Computed values

| Crystal | Space group | Case | Method | IP [eV] |
|---|---|---|---|---|
| Bi5Mn7O18 | P-1 | (101) surface | r²SCAN | 5.26 |
| Fe2GeO5 | P2/m | (11-1) face | r²SCAN | 5.93 |
| BiZnNa | Pnma | (100) face | r2SCAN+rVV10 | 2.85 |
| α-Al2O3 | - | (0001) face | r2SCAN+rVV10 | 6.64 |
| Ca4P2Te | I-42d | (100) face | r²SCAN | 4.39 |
| Bi4CaSr3Fr4 | P-42m | (001) face | r2SCAN+rVV10 | 2.45 |
| K2Se2O7 | C2 | (001) face | r²SCAN | 6.65 |
| α-AlLiO2 | - | (10-14) face | r²SCAN | 6.19 |
| ZrAl6Sr7O18 | R-3 | (11-20) face | r²SCAN | 5.47 |
| Ac2O2Se | I4/mmm | (103) face | r2SCAN+rVV10 | 4.00 |
| Cu2SrS2 | I4_1/amd | (100) face | r²SCAN | 4.60 |
| IrGa2O6 | P2_12_12 | (001) face | r²SCAN | 6.17 |
| BiYOS2 | P4/nmm | (001) face | r2SCAN+rVV10 | 5.00 |
| Be2NaBC2 | Pnma | (100) face | r²SCAN | 2.81 |
| Be4SiN4 | P-43m | (210) face | r²SCAN | 5.64 |
| CaSr2Si2O7 | P-42_1m | (101) face | r²SCAN | 5.34 |
| Th2SbON | I-4m2 | (116) surface | r2SCAN+rVV10 | 3.46 |
| GeF4 | I-43m | (110) face | r²SCAN | 10.99 |
| α-Li2O | - | (111) face | r²SCAN | 4.11 |
| ScCsO2 | Cmce | (010) face | r²SCAN | 3.96 |
| NbTaO4 | Pc | (010) face | r²SCAN | 4.97 |
| ScCaSrO3Cl | P4/nmm | (001) face | r2SCAN+rVV10 | 6.91 |
| AlPO4 | I4_1 | (100) face | r²SCAN | 7.76 |
| perovskite ZrBaS3 | Pnma | (100) face | r2SCAN+rVV10 | 6.18 |